DFT results

[r2SCAN+D3] amorphous As-Se-Ge-Te (29.2 at.% Se, 20 at.% Ge and 13.8 at.% Te, balance As) (remark: a learned potential made the glass): formation energy = -0.007 eV/atom
[DFT (r2SCAN)] amorphous Si15.3Al10.6Ta10.6O45.2N18.4 (remark: a learned potential made the glass): formation energy = -2.348 eV/atom
[DFT (r2SCAN)] amorphous magnesium silicon titanium oxide (Mg0.55Si0.38Ti0.07O1.45) (remark: a learned potential made the glass): formation energy = -2.946 eV/atom
[r2SCAN+D3] amorphous S-Sb-As-Si (10 at.% Sb, 9 at.% As and 5 at.% Si, balance S) (remark: a learned potential made the glass): formation energy = -0.119 eV/atom